Simulation summary

1. AlAsIn<sub>2</sub>P<sub>2</sub> (P3m1): PBE+D4 directional harmonic mean hole mass ⟨1/m<sub>h</sub>*⟩⁻¹ 0.167 mₑ, Voigt–Reuss–Hill shear modulus 33.96 GPa, Hill-averaged Young's modulus 87.26 GPa, c<sub>11</sub> 120.1 GPa, c<sub>12</sub> 45.15 GPa
2. HfO<sub>6</sub>Pb<sub>2</sub>Ti (P4mm): GGA-PBEsol lowest zone-centre optic mode frequency (negative when imaginary) 40.05 cm-1
3. AlGaO<sub>6</sub>Sc<sub>2</sub> (Cm): SevenNet-0 (machine-learned potential) lowest zone-centre optic mode frequency (negative when imaginary) 73.45 cm-1
4. BaSrHf2O6 (P4/mmm): RPBE (remark: doubtful: it includes the strain energy of another functional's geometry) formation energy -3.14 eV/atom
5. ordered Mg<sub>0.5</sub>Zn<sub>0.5</sub>O (P3m1): PBE+D3(BJ) formation energy -2.10 eV/atom
6. Cd<sub>3</sub>Cl<sub>18</sub>Pb<sub>2</sub>Si, sheet: r²SCAN calculated min. direct gap 1.830 eV
7. ZrMoN2 (R-3m): GGA-PBEsol formation energy -1.13 eV/atom
8. WNb2C3 (P-3m1), -2% biaxial strain in the (0001) plane: GGA-PBE V/N 10.7 A^3/atom